Calculated properties

Sn3Pb2O8 (space group C2/m, monoclinic), on the lattice of Ca2Sn3O8 by DFT (PBEsol) => bulk elastic modulus 158 GPa
HgCaKSb (space group P-43m, cubic), on the lattice of KBaHgSb by PET-OMat-S+D3(BJ) (machine-learned potential) => bulk elastic modulus 13 GPa